{"compound": "NiCoP2O7", "space_group": "C2", "method": "r2SCAN+U and HSE06", "frequency ω of the strongest infrared-active mode [1/cm]": 1059, "integrated IR intensity (strongest peak) [km/mol]": 2191, "infrared intensity sum [km/mol]": 8778, "max. polar LO freq. [1/cm]": 1240}
{"compound": "Cl2Tl", "space_group": "I41/a", "method": "r2SCAN and r2SCAN+rVV10", "max. polar LO freq. [1/cm]": 295}
{"compound": "Mg3Co2Ga7", "space_group": "C2/c", "method": "GGA-PBEsol", "EPC constant λ": 0.35, "share of the total EPC constant due to the three lowest-frequency phonon branches [%]": 9, "superconducting transition temperature [K]": 0.00, "superconducting critical temperature Tc (anisotropic calculation) [K]": 0.11, "γ (with electron-phonon mass enhancement) [mJ/(K² mol of formula units)]": 14, "electronic density of states N(EF) for both spin directions [per eV per atom]": 0.38}
{"compound": "IrMg3", "space_group": "P63cm", "method": "r²SCAN", "ħω_ph at 50% of cumulative ρ(77 K) [meV]": 9.7}
{"compound": "Ag2InGaSe4", "space_group": "I-4", "method": "r2SCAN+rVV10", "Ag root mean square displacement (1D RMSD) at 298 K [Å]": 0.202, "In root mean square displacement (1D RMSD) at 298 K [Å]": 0.133, "Ga root mean square displacement (1D RMSD) at 298 K [Å]": 0.124, "Se root mean square displacement (1D RMSD) at 298 K [Å]": 0.140}
{"compound": "As6O11Sr2", "space_group": "P1", "system": "CB electrons", "method": "HSE06 with spin–orbit coupling", "absolute Seebeck coefficient S(T = 900 K) at doping level N = 1e+18 cm⁻³ [μV/K]": -729, "absolute Seebeck coefficient S(T = 900 K) at doping level N = 1e+19 cm⁻³ [μV/K]": -531, "absolute Seebeck coefficient S(T = 900 K) at doping level N = 1e+20 cm⁻³ [μV/K]": -332, "absolute Seebeck coefficient S(T = 900 K) at doping level N = 1e+21 cm⁻³ [μV/K]": -132}
{"compound": "NaAuSe2", "space_group": "P21/c", "method": "r2SCAN with spin–orbit coupling", "remark": "The undoped crystal's own electrons and holes change the coefficient by 10 μV/K or more up to 10¹⁹ per cm³ at 900 K, and the second set's often at heavier doping and lower temperature too. Those values hang on the gap, and on giving electrons and holes the same relaxation time. r2SCAN usually makes a gap too narrow. HSE06 gives these bands a gap of 1.56 eV", "electrical conductivity per relaxation time σ/τ of the undoped material in its most conductive direction at 600 K [×10¹⁸ per Ω m s]": 0.00040, "electrical conductivity per relaxation time σ/τ of the undoped material in its most conductive direction at 900 K [×10¹⁸ per Ω m s]": 0.023, "undoped electrical conductivity normalised by relaxation time τ (second principal axis, 600 K) [×10¹⁸ per Ω m s]": 0.00035, "undoped electrical conductivity normalised by relaxation time τ (second principal axis, 900 K) [×10¹⁸ per Ω m s]": 0.021, "relaxation-time-normalized conductivity at 600 K (undoped, third-highest principal value) [×10¹⁸ per Ω m s]": 0.00015, "relaxation-time-normalized conductivity at 900 K (undoped, third-highest principal value) [×10¹⁸ per Ω m s]": 0.0086}
{"compound": "AgBiSCl2", "space_group": "Cmcm", "method": "HSE06 with spin–orbit coupling", "intrinsic Seebeck coefficient along the a axis at 900 K [μV/K]": -830, "intrinsic Seebeck coefficient along the b axis at 900 K [μV/K]": 748, "thermoelectric power of the undoped crystal parallel to the c axis at 900 K [μV/K]": 162}
{"compound": "NaCoF3", "space_group": "Pnma", "system": "at 300 K", "method": "r2SCAN+U", "lattice thermal conductivity κL [W/(m K)]": 2.6, "isotopically pure lattice thermal conductivity [W/(m K)]": 2.6, "lattice contribution to the thermal conductivity with 100 nm grains [W/(m K)]": 2.3, "lattice thermal diffusivity [mm²/s]": 0.83, "isochoric volumetric heat capacity [MJ/(m³ K)]": 3.11, "anharmonic phonon linewidth as a percentage of phonon frequency (weighted by heat capacity)": 5.2}
{"compound": "Mn4O7Si", "space_group": "P63", "method": "r2SCAN+U", "vibrational Helmholtz free energy at 50 K [meV per atom]": 71, "vibrational Helmholtz free energy at 100 K [meV per atom]": 70, "vibrational Helmholtz free energy at 200 K [meV per atom]": 62, "vibrational Helmholtz free energy at 298 K [meV per atom]": 47, "vibrational Helmholtz free energy at 600 K [meV per atom]": -35, "vibrational Helmholtz free energy at 1000 K [meV per atom]": -198}
{"compound": "cuspidine-type Ga2Gd4O9", "system": "600 K", "method": "r²SCAN", "lattice thermal conductivity κL [W/(m K)]": 1.5, "isotopically pure lattice thermal conductivity [W/(m K)]": 1.5, "lattice contribution to the thermal conductivity with 100 nm grains [W/(m K)]": 1.3, "lattice thermal diffusivity [mm²/s]": 0.57, "isochoric volumetric heat capacity [MJ/(m³ K)]": 2.68, "anharmonic phonon linewidth as a percentage of phonon frequency (weighted by heat capacity)": 7.2}
{"compound": "Cu2O4ScY", "space_group": "P-3m1", "method": "r²SCAN", "remark": "has imaginary modes", "phonon ω_min (imaginary modes negative) [1/cm]": -19, "highest lattice vibrational frequency [1/cm]": 737}
{"compound": "CdSeO4 (cadmium selenate)", "space_group": "Pmn21", "system": "300 K", "method": "r²SCAN", "Λ_median of heat-carrying phonons [nm]": 9.1, "median group velocity of heat-carrying phonons [km s⁻¹]": 2.0, "median lifetime of the phonons responsible for heat conduction [ps]": 5.6}
{"compound": "MgGeAs2", "space_group": "I-42d", "system": "electrons", "method": "PBEsol on HSE06 bands", "conductivity effective mass m*a (300 K) [m₀]": 0.12, "conductivity effective mass m*σ along c (T = 300 K) [m₀]": 0.11}
{"compound": "Ba2N3P", "space_group": "P-1", "method": "r²SCAN", "vibrational Helmholtz free energy at 50 K [meV per atom]": 67, "vibrational Helmholtz free energy at 100 K [meV per atom]": 64, "vibrational Helmholtz free energy at 200 K [meV per atom]": 50, "vibrational Helmholtz free energy at 298 K [meV per atom]": 28, "vibrational Helmholtz free energy at 600 K [meV per atom]": -73, "vibrational Helmholtz free energy at 1000 K [meV per atom]": -262}
{"compound": "NaEuAsS4", "space_group": "Ama2", "system": "at 300 K", "method": "r²SCAN", "50% quantile of the κL-weighted phonon frequency distribution [1/cm]": 27, "90% quantile of the κL-weighted phonon frequency distribution [1/cm]": 88}